r2SCAN run on BeAl7Ta16O48 (Amm2) finished: atomic volume = 10.7 Å³ per atom
r2SCAN run on Ti5MoN6 (P4/mmm) finished: G-modulus = 167 GPa, E = 421 GPa
HSE06+D3 run on Cs6Sb2Se7 (P21) finished: computed smallest direct gap = 2.08 eV, bandgap calculated with spin–orbit coupling (SOC) = 2.03 eV, ρ = 4.46 g/cc, formation energy with respect to competing phases = 12 meV atom⁻¹
r2SCAN run on Sr15Ag4O24 (P2) finished: ρ = 5.39 g/cc, crystal binding energy relative to isolated atoms = 4.59 eV/atom
r2SCAN+rVV10 run on BC35N2 (Cm) finished: enthalpy of formation = -0.04 eV/atom
r2SCAN run on P2O3 (P21/c) finished: compression modulus = 14 GPa
r2SCAN run on ScHfAl (Cmmm) finished: compression modulus = 90 GPa
r2SCAN run on CrB-type molybdenum monoboride finished: ρ = 8.60 g/cc, crystal binding energy relative to isolated atoms = 6.41 eV/atom, density of states at the Fermi energy = 0.427 per eV per atom; vs experimental value: density 8.4 g/cm³ (β)